Calculated properties

Crystal	Space group	Case	Functional	Remark	γ_surf [J m-2]
Pt3Ru2(10-11) slab	R-3m, no. 166	4.7 Å thick	optB88-vdW	doubtful: it includes the strain energy of another functional's geometry	2.46
Ba3Au4Cu2	C2/m	(001) surface, 8.7 Å film	LDA	doubtful: it includes the strain energy of another functional's geometry	0.82
ordered Ta0.6Nb0.4C(010) slab	Immm, no. 71	4.4 Å thick	r2SCAN	-	1.78
Pt7Ag2	P-31m	(0001) surface, 13.8 Å film	EAM (force field)	-	2.57
GaZnPdRh(110) slab	F-43m, no. 216	17.0 Å thick	HSE06	doubtful: it includes the strain energy of another functional's geometry	1.33
VTiC(11-20) slab	R3m, no. 160	4.5 Å thick	PET-OMAD-S (machine-learned potential)	-	3.23
Bi2La3S(11-20) slab	P-3m1, no. 164	4.5 Å thick	r²SCAN+SOC	doubtful: it includes the strain energy of another functional's geometry	0.80
Ni2Nb3(110) slab	I4/mmm, no. 139	6.8 Å thick	PBEsol	-	2.31
Ga4Ca(100) slab	I4/mmm, no. 139	6.5 Å thick	HSE06	doubtful: it includes the strain energy of another functional's geometry	0.73
MnSb2(001) slab	Pa-3, no. 205	12.9 Å thick	r2SCAN	doubtful	0.52
Cr7V(100) slab	I4/mmm, no. 139	8.0 Å thick	r²SCAN+rVV10	-	3.86
Al3ZnTi2(100) slab	Cmmm, no. 65	3.8 Å thick	HSE12s	doubtful: it includes the strain energy of another functional's geometry	1.99